Computed values

1. orthorhombic Ga<sub>3</sub>NAs<sub>2</sub> (Imm2, #44), (100) face, d<sub>slab</sub> = 7.6 Å: PBE avg. NN distance r<sub>NN</sub> 2.114 angstrom, film thickness (nucleus to nucleus) 6.481 angstrom, shortest interatomic distance d<sub>min</sub> 1.885 angstrom
2. rhombohedral AlNi<sub>2</sub>Ti<sub>2</sub>P (R3m, #160), neutral vacancy on the Ti sublattice (4-fold site), cell size N<sub>atoms</sub> = 24: PBE (remark: doubtful) total spin moment per cell 0.371 Bohr magnetons, largest on-site spin moment 0.046 Bohr magnetons
3. trigonal FeI<sub>3</sub> (P-31m, #162), neutral C interstitial, cell size N<sub>atoms</sub> = 24: rev-vdW-DF2 greatest distance moved by any host atom 0.920 angstrom
4. tetragonal HfTi<sub>2</sub>CN<sub>2</sub> (I4/mmm, #139), (110) face, d<sub>slab</sub> = 6.6 Å: PBEsol surface energy per unit area 1.4 J/m2
5. WC-type NbN (P-6m2), (11-20) surface, 7.3 Å film: PBE WF 3.6 eV [observed: NbN (phase not stated): work function = 3.92 eV]
6. hexagonal PtRu (P-6m2, #187), (11-20) face, d<sub>slab</sub> = 5.5 Å: r²SCAN N(E) within ~0.2 eV of E<sub>F</sub> 1.589 states/eV per atom
7. tetragonal Cd<sub>2</sub>SeS (P-4m2, #115): PBE atomic volume 28 Å³/atom
8. CaO, thin film exposing the (001) face, film thickness ~14 Å: RPBE electron affinity 1.1 eV
9. trigonal GaInP<sub>2</sub> (P3m1, #156), (11-20) face, d<sub>slab</sub> = 6.1 Å: revPBE ionization potential (IP) 5.5 eV
10. trigonal Nb<sub>4</sub>Ta<sub>2</sub>C<sub>3</sub>N<sub>3</sub> (P3m1, #156): RPBE N(E) within ~0.4 eV of E<sub>F</sub> 0.388 states/eV per atom
11. B1 NaBr, (110) face, d<sub>slab</sub> = 16.7 Å: PBEsol avg. NN distance r<sub>NN</sub> 2.911 angstrom, film thickness (nucleus to nucleus) 14.78 angstrom, shortest interatomic distance d<sub>min</sub> 2.844 angstrom
12. monoclinic Ge<sub>2</sub>STe (Cm, #8), (010) face, d<sub>slab</sub> = 4.0 Å: HSE06@PBE calculated direct gap E<sub>g</sub>,dir 1.579 eV
13. orthorhombic NbTa (Cmmm, #65), (010) face, d<sub>slab</sub> = 4.6 Å: PBEsol avg. NN distance r<sub>NN</sub> 2.674 angstrom, film thickness (nucleus to nucleus) 2.137 angstrom, shortest interatomic distance d<sub>min</sub> 2.655 angstrom
14. trigonal Zn<sub>3</sub>Hg<sub>3</sub>Se<sub>3</sub>Te<sub>2</sub>S (P31m, #157): r²SCAN cell length a 7.339 angstrom, lattice parameter c 7.006 angstrom
15. L12 CuAu<sub>3</sub>, (111) face, d<sub>slab</sub> = 9.2 Å: PBEsol N(E) within ~0.2 eV of E<sub>F</sub> 0.233 states/eV per atom
16. InP3O9 (Cc): HSE06@PBE calculated bandgap energy 6.3 eV [observed: InP3O9 (phase not stated): band gap = 5.6 eV]
17. cubic AuNb<sub>3</sub> (Pm-3n, #223), Ni at the Au position, 1 of 8 replaced: PBEsol N(E) within ~0.4 eV of E<sub>F</sub> 1.150 states/eV per atom
18. rhombohedral SbI<sub>3</sub> (R-3, #148), Si at the Sb position, 1-in-8 doping, with -0.5% equibiaxial strain parallel to (0001): LDA (remark: doubtful: it includes the strain energy of another functional's geometry) substitution energy 1.0 eV
19. Sn3Ge5Si4 (P3m1), neutral Sn vacancy (next to 3 Ge and 1 Si), 36-atom cell, from the pure elements: PET-OMat-S (machine-learned potential) ΔE<sub>f</sub> 0.6 eV
20. tetragonal W<sub>2</sub>B (I4/mcm, #140), Fe at the W position, 1-in-16 doping, with -2% equibiaxial strain parallel to (001): PBE cell length a 5.470 angstrom, lattice parameter c 4.824 angstrom, doped-site bond distance d<sub>avg</sub>, averaged over the 15 nearest neighbours 2.716 angstrom, volume change per atom -1.306 %
21. tetragonal HfGeSi<sub>4</sub>N<sub>8</sub> (I-4, #82), neutral vacancy on the Si sublattice, vs. pure elements, 28 atoms/cell: PBEsol ΔE<sub>f</sub> 10.3 eV
22. orthorhombic GaScZnO<sub>4</sub> (Imma, #74): r2SCAN+D3(BJ) directionally averaged hole effective mass (harmonic mean) 1.330 mₑ, Voigt–Reuss–Hill shear modulus 78.39 GPa, E<sub>VRH</sub> 205.4 GPa, maximum phonon frequency at Γ (simulation cell) 678.8 1/cm, mixing enthalpy with respect to Fd-3m ZnGa<sub>2</sub>O<sub>4</sub> and Fd-3m ZnSc<sub>2</sub>O<sub>4</sub> 33.92 meV per atom, Poisson's ratio (Hill) 0.310
23. tetragonal AlCu<sub>2</sub>Ag<sub>2</sub> (I4mm, #107): PET-OMAD-S (machine-learned potential) (remark: without LO-TO splitting) highest phonon wavenumber at q = 0 (without LO–TO splitting) 279 1/cm
24. ZnTe, (10-10) film, about 7 Å thick, with S for the outermost Te: PBEsol avg. NN distance r<sub>NN</sub> 2.359 angstrom, distance between the outermost atomic planes 4.229 angstrom, separation between a replacement atom and the closest atom in the rest of the thin film 2.221 angstrom